Computed values

elementary step SiHCl$_3$* → SiHCl$_2$* + Cl* on Mo$_3$Si(110) (Si termination) with CO pre-adsorbed at 3.0 per nm², cell cross-section 1.35 nm^2 | harmonic transition-state theory on rev-vdW-DF2 (remark: this method missed its lab check on clean surfaces' barriers; DFT didn't follow the whole path) | log10 of the forward rate constant in s⁻¹ (200 °C): 11.0 | log10 of the forward rate constant in s⁻¹ (300 °C): 11.2 | log10 of the forward rate constant in s⁻¹ (400 °C): 11.3 | log10 of the backward rate constant in s⁻¹ (300 °C, per site at unit coverages): 3.7
bare β-Si$_3$N$_4$ (0001) surface, F atom (bonded to C; F-C 1.33 Å; one of 6 alike) of intact adsorbed octafluorocyclobutane, θ = 0.67 nm⁻² | r²SCAN+rVV10 (remark: the surface is metastable, as it has a lower form; at best metastable, as a reacted form is lower) | height above the adsorbate-free surface's top heavy atom: 4.9 Å
a Si dangling bond (backed by three O) with added Cl near the interface of SiO2 on Si0.75Ge0.25(001) strained to Si, 3.6 Å into the amorphous SiO2 from interface 2 | HISS (remark: one site in one model; the site was built around H, so may be tight; a lower structure may be missing; not checked against measurements) | binding energy (positive if bound) relative to a free Cl atom (charge 0 before and after): 4.95 eV | binding energy (positive if bound) relative to a free Cl atom (Fermi level at the VBM of Si0.75Ge0.25): 4.94 eV | binding energy (positive if bound) relative to a free Cl atom (Fermi level at mid-gap of Si0.75Ge0.25): 4.95 eV | binding energy (positive if bound) relative to a free Cl atom (Fermi level at the CBM of Si0.75Ge0.25): 4.95 eV
one Hf atom on free-standing monolayer 1H-MoS2 with Re in place of one Mo | HSE06+rVV10 on r²SCAN+rVV10 geometries (remark: not checked against measurements; a lower state that displaces an atom of the sheet isn't counted) | barrier to pass through the sheet from its deepest site: 1.89 eV
bixbyite In$_2$O$_3$ [Ia-3, No. 206], N-on-O substitution paired with a Sn-on-In substitution, charge +1, spin 1/2, on the In site with 6 O at a mean 2.18 Å, about C1 symmetry, nucleus: In with 5 O at 2.09 to 2.24 Å and 1 N at 2.51 Å, 2.51 Å from the atom with the most spin | hybrid DFT (HSE06) (remark: the isotropic part lacks core polarization) | principal ¹¹⁵In hyperfine value (smallest in size): -183 MHz | principal ¹¹⁵In hyperfine value (middle in size): -221 MHz | principal ¹¹⁵In hyperfine value (largest in size): -223 MHz
amorphous InGaZnO$_4$ cooled from the melt at 3 K/ps, O atom (bonded to 2 Ga and 2 Zn; to 1 Ga and 2 Zn without the defect; 3.17 Å from the defect) at an O vacancy holding one H (charge -1; as H on metal; the missing O was bonded to 2 In and 2 Zn; nearest metals In at 1.7 Å, Zn at 1.9 Å, In at 2.1 Å, Zn at 2.4 Å and Ga at 3.4 Å) | DFT (r2SCAN) (remark: such values missed their lab check; a learned potential made the glass; it may ionize in a larger cell; metals trap two of the electrons, and in HSE06 such forms are almost never as stable as charge +1) | quadrupole coupling C_Q of ¹⁷O: 1.95 MHz | field-gradient asymmetry η: 0.57
aqueous cleavage of the Si-Sb bond of Si(OH)3-SbH2 (a cluster model of antimony-doped silicon) by HF, associative pathway, 3 additional explicit waters, etchant concentration 1 mol/L | ωB97M-V/SMD//B3LYP-D4 (remark: this method missed its lab check) | gas-phase electronic part of the Gibbs energy barrier at 25 °C: 26.8 kJ/mol | continuum solvation part of the Gibbs energy barrier at 25 °C: -33.3 kJ/mol | zero-point part of the Gibbs energy barrier at 25 °C: 6.4 kJ/mol | thermal enthalpy part of the Gibbs energy barrier at 25 °C: -2.6 kJ/mol | entropic (-TΔS) part of the Gibbs energy barrier at 25 °C: 56.9 kJ/mol
baddeleyite (ZrO$_2$), N in an interstitial position, spin-polarized, total moment 1 μB at charge state +2 and 0 μB at charge state +1 | hybrid DFT (HSE06) | mass-weighted displacement ΔQ between the charge states (+2/+1): 3.01 amu^½ Å | largest displacement of an atom between the charge states (+2/+1): 0.44 Å
the aqueous cleavage of the B-O bond of B(OH)2-OSi(OH)3 (a cluster model of borosilicate glass) by OH⁻, 4 further explicit waters, etchant at 1 mol/L, associative path | ωB97M-V/SMD//B3LYP-D4 (remark: this method missed its lab check) | gas-phase electronic part of the Gibbs energy barrier at 25 °C: 15.7 kJ/mol | continuum solvation part of the Gibbs energy barrier at 25 °C: 28.1 kJ/mol | zero-point part of the Gibbs energy barrier at 25 °C: -3.0 kJ/mol | thermal enthalpy part of the Gibbs energy barrier at 25 °C: 0.3 kJ/mol | entropic (-TΔS) part of the Gibbs energy barrier at 25 °C: -0.4 kJ/mol
amorphous oxide of Ga and Zn in the atomic ratio 1:2, O atom (of a hydroxyl; neighbours Ga at 1.92 Å (which has 4 O), Zn at 2.12 Å (4 O), Zn at 2.34 Å (5 O); H at 0.974 Å; 0.97 Å from the defect) at interstitial H (charge -1; as a hydroxyl; nearest metals Zn at 2.5 Å, Ga at 2.5 Å, Zn at 2.6 Å, Zn at 2.7 Å and Zn at 3.0 Å) | HSE06 ΔSCF on r²SCAN geometries (remark: a learned potential made the glass; metals trap two of the electrons, and in HSE06 such forms are almost never as stable as charge +1; includes a lasting rearrangement of the glass; without the cell's charged background, about 0.2 eV higher per unit of positive charge) | core-level O 1s binding-energy shift (relative to its element's mean in the defect-free film): 1.56 eV
4H-SiC [P63mc], Mg on Si's site next to Mg on Si's site, 4H polytype, charge 0, spin 2, on the hexagonal site of Si and the quasi-cubic site of Si, about C1 symmetry, nucleus: Si with 4 C at 1.82 to 1.89 Å, 1.82 Å from the atom with the most spin | hybrid DFT (HSE06) (remark: a state with opposed spins is lower; the ground state is unsure; the isotropic part lacks core polarization) | isotropic ²⁹Si hyperfine coupling a: 9.31 MHz | axial ²⁹Si hyperfine coupling b (A∥ = a + 2b): -0.52 MHz
interstitial Si near the interface of SiO2 on Si(001) (model 3), 1.0 Å into the amorphous SiO2 from interface 1, bonded to 3 O at charge +2, bonded to 1 H + 3 Si at charge 0, Fermi level at the VBM of Si, against Si | hybrid DFT (HSE06) (remark: one site in one model; the defect moves or rebonds away from this site; not checked against measurements) | formation energy (charge +1): 2.37 eV
(100) surface of Si$_{0.5}$Ge$_{0.5}$ in the 2×1 reconstruction with one Cl at each end of every dimer, etch step (*Ge)2SiCl2 → the surface without it + SiCl2(g) (SiCl2 leaving; once the site has reacted with 1 HCl), at the Si that starts bonded to Cl at 2.05, Cl at 2.07, Ge at 2.40 and Ge at 2.41 Å, whose 2.41 Å bond breaks, whose 2.40 Å bond breaks, 1.22 nm² cell | r²SCAN+rVV10 (remark: includes the strain of a crowded layer; one random arrangement of the alloy) | change in the cell's outward dipole (after the step, with any gaseous product gone, from the surface before the step): 0.03 e Å
splitting of adsorbed H$_2$ into 2 hydrogen adatoms on the (211) surface of iridium precovered with 2.2 ethylcyclopentadienyl ligands per square nanometer, cell cross-section 1.82 nm^2 | harmonic transition-state theory on r²SCAN+rVV10//rev-vdW-DF2 (remark: the same calculation in rev-vdW-DF2 missed its lab check on clean surfaces' barriers; the saddle is mainly another motion than the bond's breaking) | log10 of the forward rate constant in s⁻¹ (200 °C): 11.3 | log10 of the forward rate constant in s⁻¹ (300 °C): 11.2 | log10 of the forward rate constant in s⁻¹ (400 °C): 11.2 | log10 of the backward rate constant in s⁻¹ (300 °C, per site at unit coverages): 0.6
Fe2 cluster on Mo(110), most stable of the structures adsorbed flat | r²SCAN+rVV10 | shortest Fe-Fe distance within the cluster: 2.59 Å | shortest distance to a surface Mo atom: 2.40 Å | net Bader charge on the cluster: -0.11 e | net Hirshfeld spin moment on the cluster: 6.2 μB | adhesion energy against the free cluster frozen in this shape (positive if bound): 7.14 eV
gaseous AuMe(PMe3), name: methyl(trimethylphosphine)gold | binary-encounter-Bethe (BEB) theory on G0W0 levels//ωB97X-D3(BJ) (remark: not checked against measurements) | total electron-impact ionization cross section at 10 eV: 0.561 Å² | total electron-impact ionization cross section at 12 eV: 1.99 Å² | total electron-impact ionization cross section at 15 eV: 4.86 Å² | total electron-impact ionization cross section at 20 eV: 10.4 Å² | total electron-impact ionization cross section at 30 eV: 18.0 Å² | total electron-impact ionization cross section at 50 eV: 23.6 Å²